First-principles data

Within HSE06, ordered In₀.₂₅Ga₀.₇₅As (space group Pmm2) is found to have a theoretical largest eigenvalue gap in the neighborhood of the Fermi level of 0.943 eV and a theoretical E_LUMO − E_HOMO of 0.943 eV. In experiments on In0.25Ga0.75As (alloy, F-43m), the band gap is 1.18 eV (film, strained on GaAs, optical measurement).

Within mBJ, layered NbLiO₂ is found to have a theoretical largest eigenvalue gap in the neighborhood of the Fermi level of 1.889 eV and a theoretical E_LUMO − E_HOMO of 1.889 eV.

half-Heusler RhHfAs was studied in rSCAN, where its theoretical largest eigenvalue gap in the neighborhood of the Fermi level equals 0.663 eV and its theoretical E_LUMO − E_HOMO equals 0.663 eV.

AlAg₂AsS₄ (space group P1) was studied in LC-ωPBE, where its theoretical largest eigenvalue gap in the neighborhood of the Fermi level equals 7.200 eV and its theoretical E_LUMO − E_HOMO equals 7.200 eV.